crystal, space group, experiment, theory, result
copper zinc gallium sulfide CuZn2GaS4, "I-4, No. 82", -, the RPA on formation and cohesion (on r2SCAN's orbitals), RPA-calculated E_form -0.88 eV per atom; RPA atomization energy per atom 3.27 eV per atom
magnesium molybdenum oxide Mg5Mo2O8, "P-3, No. 147", -, r2SCAN+U, modulus of rigidity (G) 110 GPa; elastic modulus 270 GPa
tin oxide Sn3O4, "C2/m, No. 12", Sn3O4 (phase not stated): optical gap 2.73 eV (microwave-hydrothermal flower-like microspheres), HSE06, theoretical band-gap energy 1.81 eV
MgTaN2, Ama2, -, r²SCAN, volumetric mass density 9.49 g/cm3; signed distance to the hull of all other phases (positive above) 2 meV per atom; cohesive energy per atom 6.17 eV per atom; DOS at EF 0.02 per eV per atom